Formula, Symmetry, Case, Theory, Remark, Overall reaction energy per atom removed [eV]
LiF (100) surface, -, "reaction Li* + F* + THF(g) → Li vacancy + LiF(THF)(g) at a top Li atom (originally bonded to 5 F), cell area 1.18 nm²", ωB97M-V//r²SCAN+rVV10, not checked against measurements, 3.18
bulk CaF2, Fm-3m, etch reaction CaF2(s) + 2 HI(g) → CaI2(g) + 2 HF(g), RPBE//r²SCAN+rVV10, only r2SCAN+rVV10 has a lab check's verdict, 2.75
bulk Y2O3, Ia-3, etch reaction 1/2 Y2O3(s) + 3 HCl(g) + THF(g) → YCl3(THF)(g) + 1.5 H2O(g), RPBE//r²SCAN+rVV10, only r2SCAN+rVV10 has a lab check's verdict, -0.94
clean (100) surface of CaO, -, "reaction Ca* + 2 HCOOH(g) → Ca vacancy holding 2 H + Ca(HCOO)2(g) at a top Ca atom (originally bonded to 5 O), cell area 1.37 nm²", rev-vdW-DF2//r²SCAN+rVV10, r2SCAN+rVV10 missed its lab check on which materials etch, -0.16
CuCl₂ (001) surface, -, "reaction Cu* + 2 Cl* + NH3(g) → Cu vacancy + CuCl(NH2)(g) + HCl(g) at a top Cu atom (originally bonded to 4 Cl), cell area 1.67 nm²", rev-vdW-DF2//r²SCAN+rVV10, r2SCAN+rVV10 missed its lab check on which materials etch; a lower magnetic state may exist; its electronic state is in doubt, 3.22
(011̄2) GaF₃ with one additional GaF₃ unit, -, "reaction Ga* + 3 F* + 3 SiI4(g) → GaI3(g) + 3 SiFI3(g) at the added Ga atom (originally bonded to 6 F), cell area 2.01 nm²", ωB97M-V//r²SCAN+rVV10, r2SCAN+rVV10 missed its lab check on which materials etch, -0.64
bulk PdCl2, Pnnm, etch reaction PdCl2(s) + 2 N2H4(g) → PdCl2(N2H4)2(g), r²SCAN+rVV10, -, -1.22
m-HfO₂(1̄11) fluorinated to 18.3 F per nm², -, "reaction Hf* + 4 F* + CF3COOH(g) → Hf vacancy + HfF3(CF3COO)(g) + HF(g) at a top Hf atom (originally bonded to 6 F; already out on the surface, 6.3 Å from its lattice site), rebuilt surface structure, A_cell = 1.31 nm²", ωB97M-V//r²SCAN+rVV10, "r2SCAN+rVV10 missed its lab check on which materials etch; the surface has many rebuilt forms, and lower ones may exist; the surface is metastable, as it has a lower form", 2.82
β-PbF₂(111) surface, -, "reaction Pb* + 2 F* + pyridine(g) → Pb vacancy + PbF2(py)(g) (py = pyridine) at a top Pb atom (originally bonded to 7 F), cell area 1.35 nm²", RPBE//r²SCAN+rVV10, not checked against measurements; the vacancy's form may be peculiar to r2SCAN+rVV10, 2.34
(100)-oriented δ-ZnCl₂ surface, -, "reaction Zn* + 2 Cl* + HI(g) → Zn vacancy + ZnClI(g) + HCl(g) at a top Zn atom (originally bonded to 4 Cl), cell area 1.82 nm²", ωB97M-V//r²SCAN+rVV10, r2SCAN+rVV10 missed its lab check on which materials etch, 2.26
CuCl(110), -, "reaction Cu* + Cl* + SMe2(g) → Cu vacancy + CuCl(SMe2)(g) at a top Cu atom (originally bonded to 3 Cl), 1.60 nm² cell", r²SCAN+rVV10, "not checked against measurements; the whole slab distorted, so it may not be the real surface", 0.90
ScF₃(100) (5-fold-coordinated site), -, "reaction Sc* + 3 F* + 3 C2H6(g) → Sc vacancy + Sc(C2H5)3(g) + 3 HF(g) at a top Sc atom (originally bonded to 5 F), cell area 1.62 nm²", HSE06-D3(BJ)//r²SCAN+rVV10, r2SCAN+rVV10 missed its lab check on which materials etch; includes a rearrangement of the surface; the vacancy's form may be peculiar to r2SCAN+rVV10, 13.60
SnF₄ in its bulk form, I4/mmm, etch reaction SnF4(s) + 3 HBr(g) → SnFBr3(g) + 3 HF(g), HSE06-D3(BJ)//r²SCAN+rVV10, only r2SCAN+rVV10 has a lab check's verdict, -0.26